compound; method; remark; result
Fddd TiSi2(001)/I-42d ZnSiAs2(110); r2SCAN+rVV10; -; "shortest film–substrate distance 2.40 Å; interface dipole -0.85 eV"
I-42d CdSnP2(110) on P-4m2 AlInP2(112) [zincblende (110)], fit 3; HSE; not checked against measurements; "band offset VBM(film) − VBM(substrate) 0.29 eV; band offset CBM(film) − CBM(substrate) -0.69 eV"